DFT-r2SCAN predicts that interstitial N at the coincidence interface of Si-terminated CoSi2(111) with N-terminated wurtzite AlN(000-1) (most stable interstitial site, one solute atom per 1.10 nm², matched at 9:13 surface cells, rotated by 13.9°, AlN strained by 0.7% and 0.7%) (remark: not checked against measurements; an idealized interface, with no sites tried inside the AlN) has a segregation energy from its most stable form, which pushes one Co off its site into an interstice, in bulk CoSi2 (negative if bound) of -2.47 eV.